Computed values

According to EV93, Sn substituting for V in MnBiVO5 in P-1 (1 in 4) has a net spin moment of the cell of 1.004 μB and a largest spin moment on one atom of 4.451 μB. According to PBEsol+SOC, Si substituting for P in a sheet of CrPO5 (1 in 4) has a net spin moment of the cell of 3 μB, a largest spin moment on one atom of 0.755 μB and a largest orbital moment on one atom, in size of 0.019 μB. At the r2SCAN level, Sn_{As} (next to 1 Al and 3 Ga) in monoclinic Al3Ga3P4As2 in Pm (on 1 of 4 sublattice sites) (remark: doubtful) shows a net spin moment of the cell of 0.111 μB and a largest spin moment on one atom of 0.021 μB. At the TASK level, As_{S} (site 3 of 4) in triclinic RbSbS2 in P-1 (on 1 of 16 sublattice sites) shows a net spin moment of the cell of 1 μB and a largest spin moment on one atom of 0.405 μB.